Q: What does PBEsol give for V$_{Bi}$[0] (site 1 of 2) in rhombohedral MnBi$_{2}$GeS$_{6}$ (space group R3, no. 146) (30-atom simulation cell) (remark: not the ground state; doubtful: the moment doesn't fit the electron count, so bands are partly filled on this k-mesh)?
A: The total spin moment per cell is 8.271 μB and the max. atomic spin moment m$_{s}$ is 2.789 μB.